First-principles data

## HfFeSn in F-43m, no. 216, H_{i} center
r²SCAN results
remark: in a cell of 12 atoms
H binding energy (one added atom): 0.09 eV
change in cell volume induced by one extra hydrogen atom: 0.5 Å³

## Ti2MoB4C in R-3m, no. 166, H_{i} center
r²SCAN results
remark: in a cell of 48 atoms
H binding energy (one added atom): -1.60 eV
change in cell volume induced by one extra hydrogen atom: 2.1 Å³

## CaAu3Si in P4/nmm, no. 129, H_{i} center
r²SCAN results
H binding energy (one added atom): -0.38 eV
change in cell volume induced by one extra hydrogen atom: 3.5 Å³
change in total magnetization of the cell upon insertion of one H atom: 0.00 Bohr magnetons

## Y6Ni23 in R3m, no. 160, H_{i} center
r²SCAN results
H binding energy (one added atom): 0.42 eV
change in cell volume induced by one extra hydrogen atom: 1.5 Å³

## Ir3Be2Si in P-3m1, no. 164, H_{i} center
r²SCAN results
H binding energy (one added atom): -1.13 eV
change in cell volume induced by one extra hydrogen atom: 2.8 Å³
change in total magnetization of the cell upon insertion of one H atom: 0.00 Bohr magnetons

## Th6Zr21C26 in Fm-3m, no. 225, H_{i} center
GGA-PBEsol results
H binding energy (one added atom): 0.76 eV
change in cell volume induced by one extra hydrogen atom: 3.9 Å³
change in total magnetization of the cell upon insertion of one H atom: 0.00 Bohr magnetons

## Y3NiPd in C2/m, no. 12, H_{i} center
r²SCAN results
H binding energy (one added atom): 1.02 eV
change in cell volume induced by one extra hydrogen atom: 1.5 Å³
change in total magnetization of the cell upon insertion of one H atom: -0.74 Bohr magnetons

## Ni2GaSi3 in P-4m2, no. 115, H_{i} center
r²SCAN results
remark: in a cell of 12 atoms
H binding energy (one added atom): -1.40 eV
change in cell volume induced by one extra hydrogen atom: 4.5 Å³

## Ga2AlP3 in Cmc21, no. 36, H_{i} center
r²SCAN results
H binding energy (one added atom): -1.88 eV
change in cell volume induced by one extra hydrogen atom: 4.1 Å³
change in total magnetization of the cell upon insertion of one H atom: 1 Bohr magnetons

## Y6Cu16Zn7 in Fm-3m, no. 225, H_{i} center
r²SCAN results
H binding energy (one added atom): 0.98 eV
change in cell volume induced by one extra hydrogen atom: -2.1 Å³
change in total magnetization of the cell upon insertion of one H atom: 0.00 Bohr magnetons

## Mg11Zn4TiS16 in Fmm2, no. 42, H_{i} center
r²SCAN results
H binding energy (one added atom): -0.77 eV
change in cell volume induced by one extra hydrogen atom: 19.5 Å³
change in total magnetization of the cell upon insertion of one H atom: -0.92 Bohr magnetons

## Zr3Ir3SiP2 in P-62m, no. 189, H_{i} center
GGA-PBEsol results
H binding energy (one added atom): -0.65 eV
change in cell volume induced by one extra hydrogen atom: 2.6 Å³
change in total magnetization of the cell upon insertion of one H atom: 0.00 Bohr magnetons